DFT results

Crystal & Space group & Case & Theory & Remark & Result \\
\hline
MgSc$_{2}$Co & P4/mmm & - & PBEsol & - & electronic DOS in a window of about ±0.2 eV centered on the Fermi energy 0.716 states/eV per atom; spin polarization ratio near the Fermi energy 1.77 %; highest spin magnetic moment among all atomic sites 0.629 μ_B \\
BaCaIr2O8 & C2 & - & r2SCAN & - & net magnetization 0.17 μ_B/atom \\
Mg$_{5}$PdZn$_{2}$ & Fmmm & Cu incorporated on the Pd sublattice (CuPd), substitution level 1/4 & optB88-vdW & doubtful: it includes the strain energy of another functional's geometry & substitution energy 1.53 eV \\
KTlO$_{2}$ (11$\bar{2}$0) surface & R$\bar{3}$m & 3.4 Å thick film & PBEsol & - & surface energy per unit area 0.51 J/m^2 \\
InGaSeTe & P3m1 & sheet, 2 layers & r2SCAN+D3(BJ)-ATM & doubtful & ionization potential (IP) 5.53 eV \\
Cr3Si-type Mo$_{3}$Sn & - & Cu incorporated on the Mo sublattice (CuMo), substitution level 1/24 & vdW-DF2 & - & substitution energy 1.02 eV \\
InRhBr$_{6}$ & C2 & two-dimensional structure, 2L & sX-LDA & - & theoretical smallest valence-to-conduction band gap at the same k-point 3.111 eV \\
YLuTa$_{2}$O$_{8}$ & I$\bar{4}$ & - & r2SCAN & doubtful: the cell and its end members may not have kept one structure & mixing energy relative to LuTaO$_{4}$ and YTaO$_{4}$ in the I41/a structure 0.991 meV atom⁻¹ \\
Zr4NbC5 & I4/mmm & Hf substituting for Nb, 1 in 5 & r2SCAN & - & electronic DOS in a window of about ±0.4 eV centered on the Fermi energy 0.188 states/eV per atom \\
Sc$_{6}$O & P$\bar{3}$1m & neutral O vacancy (VO), cell size N$_{atoms}$ = 28 & HISS & - & electronic DOS in a window of about ±0.4 eV centered on the Fermi energy 1.099 states/eV per atom \\
SrBi$_{2}$O$_{4}$ & R$\bar{3}$m & two-dimensional structure, 2L & HSE06+D3 & - & nearest-neighbor distance averaged over all atoms 2.160 angstrom; thickness d from the bottommost to the topmost atom 16.41 angstrom; mean interlayer distance 10.13 angstrom \\
Sr$_{4}$Hf$_{3}$TiO$_{11}$ & Pm & - & PBEsol & - & volume per atom 13.9 A^3/atom \\
Cu$_{3}$GaAl$_{2}$Se$_{6}$ & C2 & Sn incorporated on the Al sublattice (SnAl) (site 1 of 3), substitution level 1/8 & PBEsol+D3(BJ) & doubtful: it includes the strain energy of another functional's geometry & substitution energy 1.96 eV \\
ordered Hf$_{0.2}$Zr$_{0.8}$Se$_{2}$ & C2/m & neutral Se vacancy (VSe) (site 3 of 5), cell size N$_{atoms}$ = 30 & HSE06+D3(BJ) & doubtful: the moment doesn't fit the electron count, so bands are partly filled on this k-mesh & theoretical max. energy gap near E$_{F}$ 0.709 eV; theoretical HOMO-LUMO energy gap ΔE$_{HL}$ 0.000 eV; net spin magnetic moment per cell 0.500 μ_B; highest spin magnetic moment among all atomic sites 0.304 μ_B \\
Ag$_{2}$V$_{3}$S$_{6}$Te & P$\bar{6}$2m & - & PBEsol+DMFT & - & largest screened d-shell local moment in the paramagnetic phase 0.297 μ_B; largest instantaneous d-shell magnetic moment 1.828 μ_B \\
Sc2Rh5GaB2 & P4/mbm & neutral B-on-Ga antisite, 40-atom cell, from the pure elements & r2SCAN & - & defect formation energy 2.36 eV \\
NbWIr$_{6}$ & P$\bar{6}$m2 & Ti incorporated on the W sublattice (TiW), substitution level 1/6 & PBEsol & - & substitution energy -1.58 eV \\
Si$_{2}$CGe (110) surface & Fmm2 & 9.7 Å thick film & HSE06 & doubtful: it includes the strain energy of another functional's geometry & surface energy per unit area 1.24 J/m^2 \\
tin sesquiselenide & R$\bar{3}$m & - & rVV10 & - & formation energy from the elements -0.37 eV/atom \\
calcium metagermanate perovskite & Pnma & Se incorporated on the Ge sublattice (SeGe), substitution level 1/8 & vdW-DF-C09 & - & theoretical max. energy gap near E$_{F}$ 2.189 eV; theoretical HOMO-LUMO energy gap ΔE$_{HL}$ 2.189 eV \\
SrRh$_{2}$Sn$_{2}$ & P4/nmm & - & PBEsol & - & formation energy from the elements -0.63 eV/atom \\
CaFeC & P4/nmm & - & MACE-MPA-0 (machine-learned potential) & - & formation energy from the elements -0.17 eV/atom \\
CuCNS & P63mc & Sn substituting for S, 1 in 8 & LDA & doubtful & net spin magnetic moment per cell 0.033 μ_B \\
Fe$_{7}$Co & R$\bar{3}$m & neutral Fe vacancy (VFe) (site 4 of 4), 32-atom supercell, Co-rich conditions & LDA & doubtful: it includes the strain energy of another functional's geometry & defect formation energy 3.12 eV \\
Hf$_{3}$GaN & Cmcm & neutral N vacancy (VN), supercell size: 30 atoms, reference: pure elements & PBEsol & - & defect formation energy 4.72 eV \\
NaCaP & F$\bar{4}$3m & - & PET-OMat-S (machine-learned potential) & - & compression modulus 37 GPa \\
L12 ZnPt3 & Pm-3m & - & HSE06 & - & compression modulus 234 GPa \\
Cd$_{4}$ZnSeTe$_{4}$ (010) surface & Cm & 4.5 Å thick film & LDA & - & ionization potential (IP) 5.64 eV \\
IrIn2O6 & Pnnm & (001) surface, 17.4 Å film & LDA & - & electronic DOS in a window of about ±0.2 eV centered on the Fermi energy 0.603 states/eV per atom \\
CaTlBr$_{3}$ & - & In incorporated on the Ca sublattice (InCa) in a sheet, substitution level 1/6 & r2SCAN & - & electron affinity χ 4.29 eV \\
wurtzite-kesterite Ag$_{2}$ZnSiS$_{4}$ & - & Cu incorporated on the Zn sublattice (CuZn), substitution level 1/4 & r2SCAN+D3(BJ) & - & net spin magnetic moment per cell 1 μ_B; highest spin magnetic moment among all atomic sites 0.293 μ_B \\
ordered Mg$_{0.5}$Cd$_{0.5}$Te & P1 & Hg incorporated on the Cd sublattice (HgCd) (site 1 of 2), substitution level 1/8 & PBEsol & - & substitution energy 0.52 eV \\